When tantalum diarsenide (No. 12) is calculated with r2SCAN+rVV10, the density is 10.24 g/cm³, the energy above competing phases is -123 meV/atom, the cohesive energy is 5.38 eV/atom and the states at Fermi level is 0.07 per eV per atom. Experimentally, it has a density of 10.34 g/cm³ (NbAs2 type, X-ray density, X-ray diffraction).
We ran r2SCAN on silicon dioxide (No. 12) and found that its density is 2.86 g/cm³, its energy above competing phases is 21 meV/atom and its cohesive energy is 6.45 eV/atom. When SiO2 (amorphous, silica glass) is measured, the cohesive energy is 6.42 eV per atom (mean atomisation enthalpy). When SiO2 (low-tridymite) is measured, the density is 2.26 g/cm³ (298 K).
We ran r2SCAN+rVV10 on BaZnO2 (Pbca) and found that its density is 6.27 g/cm³, its energy above competing phases is 90 meV/atom and its cohesive energy is 4.63 eV/atom.
We ran r2SCAN+rVV10 on BaIn2SnTe4 (No. 114) and found that its density is 6.12 g/cm³, its energy above competing phases is 148 meV/atom, its cohesive energy is 3.32 eV/atom and its states at Fermi level is 0.23 per eV per atom.
We ran r2SCAN+rVV10 on AgBi4Te2 (No. 156) and found that its density is 8.76 g/cm³, its energy above competing phases is 64 meV/atom, its cohesive energy is 2.69 eV/atom and its states at Fermi level is 0.18 per eV per atom.
When Hf2V3Si (P63/mmc) is calculated with r2SCAN, the density is 9.07 g/cm³, the energy above competing phases is 57 meV/atom, the cohesive energy is 5.57 eV/atom and the states at Fermi level is 0.59 per eV per atom.
We ran r2SCAN on Na4TeBr2 (No. 65) and found that its density is 2.52 g/cm³, its energy above competing phases is 184 meV/atom and its cohesive energy is 2.65 eV/atom.
When Y2Ir3Al (No. 166) is calculated with r2SCAN, the density is 12.14 g/cm³, the energy above competing phases is -20 meV/atom, the cohesive energy is 6.52 eV/atom and the states at Fermi level is 0.47 per eV per atom.
When Hf2Os3IrZn2 (No. 224) is calculated with r2SCAN, the density is 16.84 g/cm³, the energy above competing phases is 256 meV/atom, the cohesive energy is 6.15 eV/atom and the states at Fermi level is 0.97 per eV per atom.
When NaCl-type ThGe is calculated with r2SCAN, the density is 8.95 g/cm³, the energy above competing phases is -153 meV/atom, the cohesive energy is 5.82 eV/atom and the states at Fermi level is 0.24 per eV per atom. Experiment gives it a density of 9.15 g/cm³ (NaCl type, pycnometry).
When MnPdO4 (No. 13) is calculated with r2SCAN+U, the density is 6.38 g/cm³ and the energy above competing phases is 32 meV/atom.
We ran r2SCAN on TiAl2B6 (No. 191) and found that its density is 3.63 g/cm³, its energy above competing phases is 52 meV/atom, its cohesive energy is 5.81 eV/atom and its states at Fermi level is 0.26 per eV per atom.
When NaMgF3 (Pnma) is calculated with r2SCAN, the density is 3.12 g/cm³, the energy above competing phases is -24 meV/atom and the cohesive energy is 4.60 eV/atom. As measured, it has a density of 3.058 g/cm³ (orthorhombic perovskite, 298 K).
We ran r2SCAN+rVV10 on Cs2SnTe4 (No. 62) and found that its density is 5.11 g/cm³, its energy above competing phases is -9 meV/atom and its cohesive energy is 2.93 eV/atom. In the lab, Cs2SnTe4 (orthorhombic) shows a density of 5.04 g/cm³ (single crystal, calculated from lattice parameters, X-ray).
We ran r2SCAN on BaAgSb (P63/mmc) and found that its density is 6.38 g/cm³, its energy above competing phases is -111 meV/atom and its cohesive energy is 3.42 eV/atom.
When Ti2Nb6B (No. 63) is calculated with PBEsol, the density is 7.77 g/cm³, the energy above competing phases is 49 meV/atom and the states at Fermi level is 1.43 per eV per atom.